alpha-Ge3N4, v_N^{0} (site 4 of 4), 28-atom cell, Ge-rich; MACE-MPA-0 (machine-learned potential); formation energy 1.70 eV
Ti2NO (space group R-3m), neutral N vacancy, 28-atom cell, from the pure elements; PET-OMAD-S (machine-learned potential); formation energy 3.29 eV
MnNiTi2O6 (space group #146), v_Mn^{0}, 40-atom cell, from the pure elements; DFT-PBE; formation energy 2.18 eV
Hf2Ta3C5 (space group #12), v_Ta^{0} (site 2 of 2), 30-atom cell, from the pure elements; PET-MAD-S 1.6 (machine-learned potential); formation energy 5.40 eV
Ga4Se3S (space group #156), v_Se^{0} (site 3 of 3), 32-atom cell, from the pure elements; r2SCAN+D4 (remark: doubtful: it includes the strain energy of another functional's geometry); formation energy 3.26 eV
ZrTi3O8 (space group #21), H_i^{0}, 36-atom cell, from the pure elements; DFT-PBEsol (remark: doubtful: it includes the strain energy of another functional's geometry); formation energy 0.10 eV
TaMo2CrN4 (space group P-6m2), neutral Ta vacancy, 32-atom cell, from the pure elements; DFT-PBEsol; formation energy 3.25 eV
In3GaN4 (space group P3m1), neutral N vacancy (site 2 of 4), 32-atom cell, from the pure elements; DFT-PBE; formation energy 1.22 eV
Re2C (space group #194), v_Re^{0}, 24-atom cell, C-rich; DFT (r2SCAN); formation energy 4.57 eV
wurtzite AlP (space group P63mc), neutral F interstitial, 36-atom cell, P-rich; WC (remark: doubtful: it includes the strain energy of another functional's geometry); formation energy -2.06 eV
In4PAs2Sb (space group #38), Sb_In^{0} (next to 2 As and 2 Sb), 32-atom cell, from the pure elements; DFT-PBE; formation energy 1.35 eV
hcp Pd, N_i^{0}, 36-atom cell, from the pure elements; TPSS (remark: doubtful: it includes the strain energy of another functional's geometry); formation energy 1.54 eV
YNbO4 (space group #13), v_Y^{0}, 24-atom cell, from the pure elements; DFT-PBEsol; formation energy 14.77 eV
In2GaAlN4 (space group #82), Al_In^{0} (site 1 of 2), 32-atom cell, from the pure elements; PET-MAD-S 1.6 (machine-learned potential); formation energy -2.54 eV
NbWS4 (space group P-6m2), neutral Nb vacancy, 24-atom cell, from the pure elements; PET-MAD-S 1.6 (machine-learned potential) (remark: doubtful: it includes the strain energy of another functional's geometry); formation energy 5.90 eV
W2Mo2S7Se (space group #156), v_W^{0} (next to 3 S and 3 Se), 36-atom cell, from the pure elements; PET-OMat-S+D3(BJ) (machine-learned potential); formation energy 4.97 eV
SnC (space group #186), v_C^{0} (site 2 of 3), 36-atom cell, Sn-rich; DFT-PBEsol; formation energy 2.15 eV
HfZr2TiO8 (space group P-42m), neutral O vacancy (3-fold site), 24-atom cell, from the pure elements; DFT-PBEsol; formation energy 5.94 eV
Ge4S2SeTe (space group #6), v_S^{0} (site 1 of 2), 32-atom cell, from the pure elements; MACE-MPA-0 (machine-learned potential) (remark: doubtful: it includes the strain energy of another functional's geometry); formation energy 2.17 eV
TaTiAl6 (space group #187), Ti_Al^{0} (site 1 of 2), 24-atom cell, from the pure elements; DFT-PBEsol; formation energy -0.34 eV
BaMg4Si3 (space group P4/mmm), neutral Mg interstitial, 32-atom cell, from the pure elements; PET-MAD-S 1.6 (machine-learned potential); formation energy 1.33 eV
Li3N (space group #191), v_N^{0}, 32-atom cell, N-rich; DFT-PBEsol; formation energy 2.74 eV
dhcp Al (space group P63/mmc), neutral Al vacancy (site 2 of 2), 36-atom cell, from the pure elements; MEAM (force field); formation energy 0.68 eV
TaWC2 (space group #25), v_Ta^{0}, 32-atom cell, from the pure elements; r2SCAN+rVV10 (remark: doubtful: it includes the strain energy of another functional's geometry); formation energy 5.24 eV